{"formula": "Sc2Au4Zn5", "sg": "Fmmm", "xc": "r2SCAN meta-GGA", "compression modulus [GPa]": 111}
{"formula": "Gd3Mn2C6", "sg": "P63/m", "xc": "r2SCAN meta-GGA", "compression modulus [GPa]": 132}
{"formula": "W10Si3B3", "sg": "Fmm2", "xc": "r2SCAN meta-GGA", "compression modulus [GPa]": 305}
{"formula": "Ba7Bi4O", "sg": "C2/m", "xc": "r2SCAN+rVV10", "compression modulus [GPa]": 23}